DFT results

PBEsol (partly with r²SCAN force constants) + T-matrix and Boltzmann transport run on cubic GaSb, silicon-for-gallium substitution, q = +1, defect density 1×10²⁰ cm⁻³, without phonon-carrier scattering (remark: the same calculation in r2SCAN missed its lab check on dopants that give free carriers; the host's gap nearly or wholly closes in this functional) finished: phonon thermal conductivity at 300 K with the defect's mass mismatch but unchanged force constants = 27.4 W m⁻¹ K⁻¹
PBE0-D3(BJ)//ωB97X-D3(BJ) run on gas-phase ion-pair formation e⁻ + isoprene → CH3C(CH2)CCH2⁺ + H⁻ + e⁻, parent molecule: 2-methyl-1,3-butadiene (remark: not checked against measurements) finished: thermochemical threshold at 0 K = 10.84 eV
r²SCAN+rVV10 run on a free-standing (101) film of 8 cation layers cut from polar orthorhombic (Pca21) Hf0.5Zr0.5O2, polar axis c, Hf and Zr in alternate planes, 1×2 cell, with 3 × (F⁻ added on the positive face and O replaced by F on the negative face) per 74 Å² cell (remark: not checked against measurements) finished: average bond distance in metal layer 1 counting from the positively polarised surface = 2.051 Å, average bond distance in metal layer 2 counting from the positively polarised surface = 2.149 Å, average bond distance in metal layer 3 counting from the positively polarised surface = 2.155 Å, average bond distance in metal layer 4 counting from the positively polarised surface = 2.159 Å, average bond distance in metal layer 5 counting from the positively polarised surface = 2.139 Å, average bond distance in metal layer 6 counting from the positively polarised surface = 2.140 Å
PW6B95-D3(BJ)//ωB97X-D3(BJ) run on the reactant complex of the gas-phase abstraction Ni(dmap)2 + H → Ni(CH3N(CH3)CH2C(CH3)O)(dmap) + H2, doublet; dmap: 1-dimethylamino-2-propoxide (remark: not checked against measurements) finished: H(298 K) − ΣH(free reactants, 298 K) = -82.7 kJ mol⁻¹